Crystal; Symmetry; Case; Functional; Remark; Result
RuAl8; -; film with its surfaces parallel to the (100) planes, ≈13-Å-thick layer, film plane {110} in the underlying cubic frame, outermost Al exchanged for Ti; HSE06; -; magnetization M 0.28 μB/atom
MgCd2Hg2S5; Imm2; (100) surface, 6.2 Å film; HSE06; -; calculated band gap 2.00 eV
Ga5Al2As7; I-4m2; neutral aluminum vacancy defect (VAl), 28-atom supercell, referenced to the pure elements; vdW-DF2; doubtful: it includes the strain energy of another functional's geometry; energy of formation 2.80 eV
Ir5Co9; P3m1; -; PBEsol+DMFT; -; "largest persistent d-electron local moment in the paramagnet 0.869 μ_B; largest instantaneous d-shell magnetic moment 1.651 μ_B"
Ba4PdAg3; Pmm2; -; r2SCAN+D3(BJ)-ATM; -; near-Fermi-level density of states (DOS, window half-width ≈ 0.4 eV) 0.671 states/eV per atom
SrFeRhAs2; I-4m2; -; r2SCAN+rVV10; doubtful: it includes the strain energy of another functional's geometry; ΔEf -0.65 eV atom⁻¹
β-BiI; -; sulfur replacing iodine (SI) (site 2 of 2), substitution level 1/12; r2SCAN+D3(BJ); -; "cell length a 14.63 angstrom; b lattice parameter 4.347 angstrom; unit-cell parameter c 10.66 angstrom; mean distance between the dopant and its 2 nearest neighbours 2.601 angstrom; relative change in mean atomic volume -2.696 %"
CuAlSeS; P-4; -; HSE12; -; calculated band gap 3.16 eV